First-principles data

gaseous IrF(NH2)⁻, triplet, anion of: amidofluoroiridium; r2SCAN-D4//ωB97X-D3(BJ) (remark: the singlet is spin-contaminated, so the true gap may differ much); electronic energy of the singlet relative to the triplet 0.18 eV